First-principles data

We ran SCAN+rVV10 on As1 Ba1 Ge2 P1 Ru4 Sr1 (Amm2, no. 38) and found that its density of states within about 0.4 eV of the Fermi level is 0.433 states/eV per atom.

When Ba1 Nb1 O8 P2 (C2/m, no. 12) (uniaxial strain ε = +2.25% along [100]) is calculated with DFT-PBEsol (remark: doubtful: a missing or small moment may come from starting with too little spin, or none), the density of states within about 0.4 eV of the Fermi level is 0.521 states/eV per atom.

We ran HISS on Hf1 In1 Ti2 (Cmmm, no. 65) and found that its density of states within about 0.4 eV of the Fermi level is 0.686 states/eV per atom.

We ran DFT-HSE06 on Ca1 Ge1 P1 Ru2 (Fmm2, no. 42) and found that its density of states within about 0.4 eV of the Fermi level is 0.333 states/eV per atom and its highest zone-centre vibration of the computed cell is 395.4 cm⁻¹.

We ran PBEsol+SOC on zirconium (Zr) (Fm-3m, no. 225) and found that its density of states within about 0.4 eV of the Fermi level is 1.419 states/eV per atom.

When Pb2Ge3Si3 (Pm) is calculated with DFT-HSE06, the density of states within about 0.4 eV of the Fermi level is 0.048 states/eV per atom and the highest zone-centre vibration of the computed cell is 398.7 cm⁻¹.

We ran DFT (LDA) on B1 C1 Sc6 Sn2 (Fm-3m, no. 225) and found that its density of states within about 0.4 eV of the Fermi level is 0.353 states/eV per atom, its shear modulus (Hill average) is 85.13 GPa, its Young's modulus (Hill average) is 201.4 GPa, its highest zone-centre vibration of the computed cell is 569.9 cm⁻¹, its Poisson's ratio (Hill average) is 0.183 and its longitudinal speed of sound in a polycrystal is 6.719 km/s.

We ran DFT-PBEsol on TiAl5 (P6322) and found that its density of states within about 0.4 eV of the Fermi level is 0.717 states/eV per atom, its spin polarisation near the Fermi level is -4.47 % and its largest spin moment on one atom is 0.399 μB.

We ran vdW-DF2 on Mn6 S1 Se4 Te1 (Cm, no. 8) and found that its density of states within about 0.4 eV of the Fermi level is 0.701 states/eV per atom, its spin polarisation near the Fermi level is -47.97 % and its largest spin moment on one atom is 4.291 μB.

When Ag1 Au1 Hf1 Zn1 (Imm2, no. 44) is calculated with DFT-PBEsol, the density of states within about 0.4 eV of the Fermi level is 0.379 states/eV per atom.

When YAlHfN2 (C2/m) is calculated with BEEF-vdW, the density of states within about 0.4 eV of the Fermi level is 0.419 states/eV per atom and the energy of mixing from Al2HfN2 and Y2HfN2 in the R-3m structure is -52.88 meV/atom.

When C2 N4 Nb1 Ta4 Zr1 (Cm, no. 8) is calculated with HISS, the density of states within about 0.4 eV of the Fermi level is 0.228 states/eV per atom and the energy of mixing from Ta2NbCN2 and Ta2ZrCN2 in the Pm structure is 5.164 meV/atom.